DFT results

[r2SCAN+D3(BJ)-ATM] MgLa2SiO6 (space group R-3): electron band mass = 0.87 m0
[r²SCAN] tetragonal ZnCd4In2S8 (space group I-4m2): electron band mass = 0.18 m0
[r²SCAN] orthorhombic ScGe2TaO6 (space group Amm2): electron band mass = 0.57 m0
[GGA-PBEsol] tetragonal MgInAlTe4 (space group I-4): electron band mass = 0.40 m0
[r²SCAN] trigonal Tl2PbCl6 (space group P-3m1): electron band mass = 0.65 m0
[GGA-PBEsol] rhombohedral Sc2ZnGeO6 (space group R-3): electron band mass = 0.59 m0
[r²SCAN] rhombohedral ordered Mg0.2Cd0.6Hg0.2S (space group R3m): electron band mass = 0.15 m0
[vdW-DF3-opt2] rhombohedral Ba4N2HCl (space group R-3m): electron band mass = 0.71 m0
[DFT-LDA] rhombohedral ordered Cd0.5Zn0.5Se0.25Te0.75 (space group R3m): electron band mass = 0.06 m0
[r2SCAN+D3(BJ)] trigonal AlAsSiSe (space group P3m1): electron band mass = 0.47 m0
[r²SCAN] orthorhombic Ra2SO (space group Imm2): electron band mass = 0.28 m0
[r²SCAN] ScSO (space group Cmce) (remark: doubtful): electron band mass = 0.74 m0
[MS1] tetragonal KCuH2 (space group I-42d): electron band mass = 0.30 m0
[GAM] ScCuTe2 (space group P-421m): electron band mass = 1.73 m0
[HSE] MgLi2SnSe4 (space group I-4): electron band mass = 0.32 m0
[MS2] monoclinic Pb2SnF8 (space group C2/m): electron band mass = 0.85 m0
[GGA-PBEsol] rhombohedral Ag2SrCdCl6 (space group R3): electron band mass = 0.34 m0
[DFT-LDA] cubic SrY2O4 (space group Fd-3m): electron band mass = 0.43 m0
[r²SCAN] rhombohedral YAlCO (space group R-3m): electron band mass = 0.39 m0
[DFT-LDA] orthorhombic ScNbO4 (space group Pnc2) (remark: doubtful): electron band mass = 2.32 m0
[GGA-PBEsol] orthorhombic ordered CsLiMg0.5Zn0.5S2 (space group C222): electron band mass = 0.28 m0
[r²SCAN] orthorhombic ordered K0.5Na0.5AuTe (space group Amm2): electron band mass = 0.45 m0
[HSE] orthorhombic Al5P3O3 (space group Pmm2): electron band mass = 0.39 m0
[DFT-LDA] AuAlO2 (space group Pna21): electron band mass = 1.05 m0